Calculated properties

crystal	case	theory	remark	net AIM charge on the molecule [e]	maximum bond length in the molecule [angstrom]	maximum atomic displacement of the glass [angstrom]	deformation energy of the glass [eV]
Ga2O3 glass	one H2O molecule, lowest-energy interstitial site of one cell, centre 2.3 Å from the nearest pristine host atom, shortest contact with the host H···O 1.68 Å, static configuration	r2SCAN+rVV10	a learned potential made the glass; for the intact gas, which may also react with the glass	-0.01	0.996	0.49	0.55